Formula; System; Theory; Remark; ¹⁷O C_Q [MHz]
amorphous InGaZnO4 of low density (5.24 g/cm³); O atom (bonded to 1 In, 1 Ga and 1 Zn at 1.82 to 2.09 Å), defect-free, quenched sample 7; HSE06 on r2SCAN geometries; "such values missed their lab check; a learned potential made the glass"; 4.25